crystal; symmetry; case; expt.; functional; remark; result
zinc-blende BeS; F-43m; -2% uniaxial strain along [001]; -; r²SCAN; -; "lowest optical phonon at the zone centre (negative if imaginary) 569.7 cm⁻¹; mean electronic relative permittivity 4.956; long-wavelength refractive index (mean over directions) 2.226; birefringence (extraordinary less ordinary index) -0.017"
thorium titanate; C2/m; +1% uniaxial strain along [001]; -; GGA-PBEsol; -; lowest optical phonon at the zone centre (negative if imaginary) 112.7 cm⁻¹
Ni3Cu3Sb2; P-4m2; -; -; MACE-MPA-0 (machine-learned potential); -; lowest optical phonon at the zone centre (negative if imaginary) 69.82 cm⁻¹
ScAu2; I4/mmm; -; -; GGA-PBEsol; -; lowest optical phonon at the zone centre (negative if imaginary) 98.24 cm⁻¹
K2NaInAs2; Ibam; on the lattice of K2NaGaAs2; -; GGA-PBE; -; lowest optical phonon at the zone centre (negative if imaginary) 71.16 cm⁻¹
silica; Imma; -; -; non-SCC DFTB (tight binding); -; lowest optical phonon at the zone centre (negative if imaginary) -80.60 cm⁻¹
Cd3ZnS4; P3m1; -; -; Stillinger-Weber (force field); -; lowest optical phonon at the zone centre (negative if imaginary) 62.42 cm⁻¹
rhombohedral barium titanate; -; +2.4% biaxial strain in the (0001) plane, other dimensions held; -; GGA-PBE; -; lowest optical phonon at the zone centre (negative if imaginary) 125.6 cm⁻¹
Hf3P4; I-43d; -; -; PET-OMat-S (machine-learned potential); -; lowest optical phonon at the zone centre (negative if imaginary) 63.10 cm⁻¹
Ruddlesden-Popper strontium orthostannate; I4/mmm; +2.4% biaxial strain in the (100) plane; -; SevenNet-0 (machine-learned potential); -; lowest optical phonon at the zone centre (negative if imaginary) 48.72 cm⁻¹
α-beryllium chloride; Ibam; +1% biaxial strain in the (100) plane; -; MACE-MPA-0+D3(BJ) (machine-learned potential); -; lowest optical phonon at the zone centre (negative if imaginary) 63.83 cm⁻¹
V2ZnAl; P4/mmm; -; -; SevenNet-l3i5 (machine-learned potential); -; lowest optical phonon at the zone centre (negative if imaginary) 144.2 cm⁻¹
ordered Al0.25Ga0.75P; P-43m; on the lattice of AlIn3P4; -; r²SCAN; -; lowest optical phonon at the zone centre (negative if imaginary) 108.9 cm⁻¹
Ca2STe; P-6m2; -; -; DFT-LDA; -; "lowest optical phonon at the zone centre (negative if imaginary) 75.45 cm⁻¹; mean electronic relative permittivity 4.759"
cubic strontium titanate; Pm-3m; +1% biaxial strain in the (001) plane; "unstrained SrTiO3 (Pm-3m): refractive index 2.49 (average index); unstrained SrTiO3 (perovskite, Pm-3m): electronic permittivity 5.2; unstrained SrTiO3 (phase not stated): size of the birefringence 0.0024 (single crystal, fully 18O-substituted, approximate low-temperature maximum, under 1.40 kV/cm along [110], rotating analyzer)"; GGA-PBE; -; "lowest optical phonon at the zone centre (negative if imaginary) -185.6 cm⁻¹; mean electronic relative permittivity 6.386; long-wavelength refractive index (mean over directions) 2.527; birefringence (extraordinary less ordinary index) 0.017"
GeSi5; Imm2; +1% uniaxial strain along [001]; -; GGA-PBEsol; -; lowest optical phonon at the zone centre (negative if imaginary) 112.3 cm⁻¹
rutile nickel fluoride; P42/mnm; +3% biaxial strain in the (001) plane; -; GGA-PBEsol; doubtful; lowest optical phonon at the zone centre (negative if imaginary) 107.3 cm⁻¹
NaAu3Se2; P-3m1; -; -; MACE-MPA-0 (machine-learned potential); -; lowest optical phonon at the zone centre (negative if imaginary) -42.78 cm⁻¹
Sb2Te3; -; sheet, +1% biaxial strain in its plane; -; DFT-LDA; -; lowest optical phonon at the zone centre (negative if imaginary) 48.75 cm⁻¹
mercury telluride; P3221; -; -; rev-vdW-DF2; -; lowest optical phonon at the zone centre (negative if imaginary) 24.59 cm⁻¹
ordered Si0.5Ge0.5; P-6m2; -; -; GGA-PBE; -; lowest optical phonon at the zone centre (negative if imaginary) 70.49 cm⁻¹
Cd6S2Se3Te; P31m; -; -; GGA-PBEsol; -; lowest optical phonon at the zone centre (negative if imaginary) 33.85 cm⁻¹
Fe2Mn3; I4/mmm; -; -; PET-OMat-S (machine-learned potential); not the ground state; lowest optical phonon at the zone centre (negative if imaginary) 159.5 cm⁻¹
beryllium fluoride; Ibam; -; -; PET-OMAD-S+D3(BJ) (machine-learned potential); -; lowest optical phonon at the zone centre (negative if imaginary) 100.4 cm⁻¹